Hf₂CrZn [P4/mmm, tetragonal]; MACE-MPA-0 (machine-learned potential); VRH shear modulus G: 49.40 GPa; VRH Young's modulus: 128.1 GPa; second-order elastic constant C11: 171.3 GPa; second-order elastic constant C12: 62.50 GPa; second-order elastic constant C13: 84.88 GPa; second-order elastic constant C33: 135.4 GPa